r2SCAN meta-GGA predicts that orthorhombic ordered CdSe<sub>0.5</sub>Te<sub>0.5</sub> in C222 (P-4m2-type ordering) has a volume of 32.0 Å³/atom.

GGA-PBE gives Hf3NbO8 in Cmmm a volume of 10.9 Å³/atom.

PBE+U predicts that orthorhombic CsTlVF<sub>6</sub> in Imma has a largest spin moment on one atom of 1.040 μB.

GGA-PBE gives rhombohedral Mg<sub>4</sub>Pt<sub>4</sub>NiSn<sub>6</sub> in R3m a largest spin moment on one atom of 0.000 μB.

rSCAN predicts that trigonal GaAlAsSb in P3m1 (biaxially strained by -1.5% in the (0001) plane) has an energy relative to the unstrained cell of 5.534 meV/atom and a mean in-plane stress, positive in tension of -2.220 GPa.

GGA-PBE predicts that In2Pb in Fd-3m has a density of 8.250 g/cm³, a mean distance to the nearest neighbour of 3.325 Å, a lattice constant a of 8.893 Å and a mean distance from the In site to its 6 nearest neighbours of 3.144 Å.

GGA-PBE predicts that trigonal CdMgSSe in P3m1 (+1.5% uniaxial deformation along [1-100]) has a volume of 26.4 Å³/atom.

GGA-PBEsol gives Zn2SSe in P3m1 a mean electron mass of 0.13 m_e.

PET-OMat-S (machine-learned potential) predicts that tetragonal YInN<sub>2</sub> in P4/mmm (biaxially strained by +1% in the (001) plane) has a volume of 14.2 Å³/atom.

GGA-PBE predicts that WCu in P4/mmm (-2% biaxial strain in the (001) plane) has a volume of 13.8 Å³/atom.

GGA-PBE gives monoclinic K<sub>4</sub>AgAuSbAs in Cm (biaxially strained by +1.5% in the (001) plane) a mean electron mass of 0.33 m_e.

GGA-PBE gives monoclinic ordered Mg<sub>0.875</sub>Zn<sub>0.125</sub>O in P2/m (biaxially strained by +1.5% in the (010) plane) a longest distance from O to its first shell of neighbours of 2.191 Å and a strain normal to the (010) plane of -0.644 %.